Calculated properties

- Ni3Sn (space group I4/mmm): r²SCAN cell parameter a 3.774 Å, c-axis lattice parameter 7.055 Å, density 9.741 g/cm^3, nearest-neighbor distance averaged over all atoms 2.583 Å
- AlBNP (space group Pmc2₁), ε_biax = -1.5% in the (100) plane: r²SCAN calculated band-gap energy 1.06 eV
- ZrSn₂S₅Se (space group P3m1): HISS calculated band-gap energy 1.66 eV
- wurtzite BeS (space group P6₃mc), external pressure of 16 GPa: LDA volume per atom 12.3 Å³/atom
- Ru₂W₃C₂N₃ (space group P-6m2), lattice fixed to that of Nb₂W₃C₂N₃: HSE06 calculated band-gap energy 0.00 eV
- Al7P5As2 (space group R3m): GFN1-xTB (tight binding) volume per atom 21.5 Å³/atom
- InB₄NAs₄ (space group R3m): PBEsol (remark: without LO-TO splitting) ω_max(Γ) 954 1/cm
- Zr4Ta4AgAu3 (space group I4mm): HSE06 volume per atom 19.2 Å³/atom
- VZr₂S₃Se₃ (space group P3m1): TASK net magnetic moment μ 0.11 Bohr magnetons per atom
- AlBN₂ (space group R3m): LDA calculated smallest direct gap 3.872 eV
- Hg3ZnSTe3 (space group R3m), +2.4% biaxial strain in the (11-20) plane: PBEsol frequency of the lowest Γ-point optical mode (negative values denote imaginary frequencies) 14.86 1/cm
- CsRbCaI₄ (space group I4mm): LDA E_f -1.92 eV/atom